Simulation summary

compound	system	method	remark	result
CH3C(C)CH* → CH3C(C)C* + H* on Ru(0001)	-	optB88-vdW//rev-vdW-DF2	the same calculation in rev-vdW-DF2 missed its lab check	activation energy from the adsorbed reactant 0.71 eV
the reaction CH2NH2* → CH2NH* + H* on Al-terminated Al3Ta(110)	-	r²SCAN+rVV10//rev-vdW-DF2	the same calculation in rev-vdW-DF2 missed its lab check	activation energy from the adsorbed reactant 1.23 eV
detachment of C2H5 from surface-bound Al(C2H5), with both C2H5 and Al staying adsorbed, on Al/Ni-terminated NiAl(110)	-	rev-vdW-DF2	this method missed its lab check	activation energy from the adsorbed reactant 1.41 eV
MoO2Br* → MoO2* + Br* on Mo(110)	-	RPBE//rev-vdW-DF2	an earlier saddle may be higher	activation energy from the adsorbed reactant 0.22 eV
Ir(CO)3* fragmentation step giving Ir(CO)2* + CO* on an Ir(111) slab	-	r²SCAN+rVV10//rev-vdW-DF2	the same calculation in rev-vdW-DF2 missed its lab check	activation energy from the adsorbed reactant 0.08 eV
the reaction CH3C(CH3)NCCH3* → CH3C(CH2)NCCH3* + H* on Si-terminated CoSi2(111)	-	RPBE//rev-vdW-DF2	-	activation energy from the adsorbed reactant 1.00 eV
CH2C* → CH2* + C* on Al/Sc-terminated Al3Sc(111)	-	optB88-vdW//rev-vdW-DF2	the same calculation in rev-vdW-DF2 missed its lab check	activation energy from the adsorbed reactant 1.66 eV
Ta(CO)4* → Ta(CO)3* + CO* on Si-terminated TaSi2(10-12)	-	optB88-vdW//rev-vdW-DF2	the same calculation in rev-vdW-DF2 missed its lab check; the surface itself rearranges; the barrier may be too low, as DFT didn't follow the whole path	activation energy from the adsorbed reactant 0.27 eV
surface reaction PH2* → PH* + H* on the Si-terminated IrSi(011) surface (axes b < a < c)	-	optB88-vdW//rev-vdW-DF2	the same calculation in rev-vdW-DF2 missed its lab check	activation energy from the adsorbed reactant 0.65 eV
surface dissociation step TiH(NH2)* + * → Ti(NH2)* + H* on N/Ti-terminated TiN(100)	-	RPBE//rev-vdW-DF2	-	activation energy from the adsorbed reactant 1.73 eV
the reaction CH3N(C)CH2CNCH2* → CH3N(C)CH2CNCH* + H* on Co(0001)	-	RPBE//rev-vdW-DF2	-	activation energy from the adsorbed reactant 0.65 eV
CHNH2* → NH2* + CH* on Al-terminated Al3Ti(110)	-	rev-vdW-DF2	this method missed its lab check	activation energy from the adsorbed reactant 0.57 eV
PH2* → PH* + H* on Rh(111)	-	rev-vdW-DF2	this method missed its lab check; the saddle is mainly another motion than the bond's breaking	activation energy from the adsorbed reactant 0.08 eV
CH3CH(CH3)OH* → CH3C(CH3)OH* + H* on Ni(111)	-	optB88-vdW//rev-vdW-DF2	the same calculation in rev-vdW-DF2 missed its lab check	activation energy from the adsorbed reactant 0.99 eV; E_TS relative to the gas-phase reactant 0.18 eV
fragmentation SiBrCH3(a) → CH3(a) + SiBr(a) on (210)-oriented TiSi with silicon termination (axis convention b < c < a)	-	rev-vdW-DF2	this method missed its lab check	activation energy from the adsorbed reactant 1.22 eV
detachment of C2H5 from surface-bound Al(C2H5), with both C2H5 and Al staying adsorbed, on Al/Ir-terminated IrAl(110)	-	RPBE//rev-vdW-DF2	a much lower path may exist	activation energy from the adsorbed reactant 1.94 eV
reaction C6H6* → cyclo[CCHCHCHCHCH]* + H* on Si-terminated C54-TiSi2(111)	-	rev-vdW-DF2	this method missed its lab check	activation energy from the adsorbed reactant 1.08 eV; E_TS relative to the gas-phase reactant 0.61 eV
reaction Ta(N(CH3)2)(NH)* → Ta(N(CH3)2)* + NH* on N-terminated ε-TaN(10-11)	-	RPBE//rev-vdW-DF2	the saddle has no imaginary mode on a rigid slab	activation energy from the adsorbed reactant 0.43 eV
reaction cyclo[CCCHCHCH]* → CCHCHCHC* on Ru/Si-terminated CsCl-type RuSi(110)	-	rev-vdW-DF2	this method missed its lab check	activation energy from the adsorbed reactant 0.85 eV
Co(CH2CHCH2)(CO)(ads) → Co(CO)(ads) + CH2CHCH2(ads) on mixed-terminated (Co/Si) CoSi(100)	-	RPBE//rev-vdW-DF2	the saddle has no imaginary mode on a rigid slab	activation energy from the adsorbed reactant 0.81 eV
the reaction AlH(CH2CHCH2)* → AlH* + CH2CHCH2* on Al/Co-terminated CoAl(110)	-	optB88-vdW//rev-vdW-DF2	the same calculation in rev-vdW-DF2 missed its lab check; the barrier may be too low, as DFT didn't follow the whole path	activation energy from the adsorbed reactant 0.91 eV
the reaction CH3CH2CH* → CH3CH2C* + H* on Ni/Si-terminated NiSi(010) (axes b < a < c)	-	RPBE//rev-vdW-DF2	-	activation energy from the adsorbed reactant 0.89 eV
reaction Al(hfac)(CH3)* → Al(CH3)* + hfac* on Cu(111)	hfac: hexafluoroacetylacetonate	r²SCAN+rVV10//rev-vdW-DF2	the same calculation in rev-vdW-DF2 missed its lab check	activation energy from the adsorbed reactant 1.57 eV
reaction SiI2CH2CHCH2* → CH2CHCH2* + SiI2* on Si-terminated PtSi(011) (axes b < a < c)	-	r²SCAN+rVV10//rev-vdW-DF2	the same calculation in rev-vdW-DF2 missed its lab check; a lower path, on which other bonds change too, may exist	activation energy from the adsorbed reactant 1.51 eV